DFT results

Q: What does hybrid DFT (HSE06) give for a Ge dangling bond (Ge_3≡Ge•) with added F near the HfO₂/Ge(001) interface (at a depth of 0.6 Å in Ge, measured from interface 2 between its lower (001) face and HfO₂) (remark: one site in one model; the site was built around H, so may be tight; a lower structure may be missing; the passivant also bonds to other atoms; not checked against measurements)?
A: The energy released on trapping interstitial fluorine from 7.1 Å inside the germanium (positive if bound, Fermi energy at the germanium valence band top) is 2.43 eV, the E_bind w.r.t. interstitial F lying 7.1 Å into the Ge (mid-gap Fermi energy in Ge, positive for exothermic binding) is 1.89 eV and the F binding energy referenced to an interstitial site 7.1 Å inside the Ge (Fermi energy at the CBM of Ge, positive if favorable) is 1.22 eV.